When a neutral Rb vacancy (8-fold site) in Rb2AsP2 (Fmmm) (50-atom cell) is calculated with B1WC, the calculated widest gap near the Fermi level is 0.968 eV and the largest spin moment on one atom is 0.042 μB.
We ran DFT-PBEsol on AuAlS2 (C2/m) and found that its bulk modulus is 86 GPa.
When HfPt3Pd4(010) (Immm) (8.0-Å-thick slab) is calculated with DFT-HSE06, the density of states within about 0.2 eV of the Fermi level is 0.514 states/eV per atom.
When Sr3Ni3Ga4 (R3m) is calculated with DFT-HSE06 (remark: doubtful: it includes the strain energy of another functional's geometry), the energy of formation is -0.4 eV/atom.
When Pb4S2SeTe (P-1) is calculated with DFT-r2SCAN, the calculated widest gap near the Fermi level is 0.763 eV and the calculated gap between filled and empty levels is 0.763 eV.
When Ta8Ga (Immm) is calculated with PET-MAD-S 1.6 (machine-learned potential), the volume is 18 Å³/atom.
We ran vdW-DF-C09 on LaY2ScO6(010) (Cm) (5.6-Å-thick slab) (remark: doubtful: it includes the strain energy of another functional's geometry) and found that its surface energy is 1.5 J/m2.
When ScBiSb2S6 (Cm) is calculated with EV93, the hole mass (harmonic mean over directions) is 0.476 m_e.
We ran SOGGA on Hg-site Ga (Ga_Hg) (site 1 of 2) in Hg2GeSiAs4 (I-4) (substitution level 1/8) and found that its calculated gap between filled and empty levels is 0.000 eV.
We ran DFT-r2SCAN on a neutral N vacancy (V_N) (site 7 of 8) in Sc4InGa3N8 (P3m1) (relative to the pure elements, supercell of 48 atoms) and found that its defect formation energy is 3.4 eV.
When Al-site Sn (Sn_Al) (12-fold site) in Ir5Al6 (C2/m) (substitution level 1/18) is calculated with MACE-MPA-0 (machine-learned potential), the substitution energy is 1.9 eV.
When TiCrP8 (C2) is calculated with MACE-MPA-0 (machine-learned potential), the shear modulus (Hill average) is 50.34 GPa, the Young's modulus (Hill average) is 128.1 GPa, the highest zone-centre vibration of the computed cell is 432.8 cm⁻¹, the energy of mixing from CrP4 and TiP4 in the C2/c structure is 26.05 meV/atom, the Poisson's ratio (Hill average) is 0.272 and the longitudinal speed of sound in a polycrystal is 6.621 km/s.
When Nb-site vanadium (next to 7 Mo and 1 Nb) in Nb9Mo7 (Pm-3m) (substitution level 1/18) is calculated with DFT-PBEsol, the substitution energy is 0.2 eV.
We ran DFT-r2SCAN on Ti2Mo2N3(100) (I4/mmm) (10.5-Å-thick slab) and found that its mean distance to the nearest neighbour is 2.053 Å, its distance between the film's outermost nuclei is 8.681 Å and its shortest distance between two atoms is 1.972 Å.
We ran DFT-r2SCAN on WRu2Ga (P4/mmm) and found that its energy of formation is -0.2 eV/atom.
When Ru5AuGa6 (Immm) is calculated with DFT-PBEsol, the volume is 14 Å³/atom.
We ran DFT-r2SCAN on TiMo3Se4Te4 (P3m1) and found that its calculated gap between filled and empty levels is 0.000 eV.
We ran DFT-r2SCAN on Ru-site Re (Re_Ru) in SrRu2O6 (P-31m) (substitution level 1/6) (remark: doubtful: the cells may be in different spin or electronic states, so their differences needn't come from the stated change) and found that its substitution energy is -4.4 eV.
We ran WC on V2RuSi2 (P4/mbm) and found that its density of states within about 0.4 eV of the Fermi level is 0.957 states/eV per atom.
We ran DFT (LDA) on the (101) surface of Rb2PoCl6 (I4/m) (17.9 Å film) and found that its electron affinity is 3.6 eV.
We ran DFT-r2SCAN on Ge-site Al (Al_Ge) (site 2 of 2) in SnGe2SiSe8 (P2) (substitution level 1/8) and found that its substitution energy is -0.6 eV.
When Ti5In(010) (Amm2) (5.9-Å-thick slab) is calculated with DFT-HSE06, the calculated band gap is 0.0 eV.
When the (100) surface of RuO2 (ruthenium dioxide) (C2/m) (20.7-Å-thick slab) is calculated with DFT-PBEsol, the density of states within about 0.2 eV of the Fermi level is 0.571 states/eV per atom.
When Pb3Sn2Se2Te3(110) (C2/m) (8.3-Å-thick slab) is calculated with rSCAN, the ionization energy is 4.8 eV.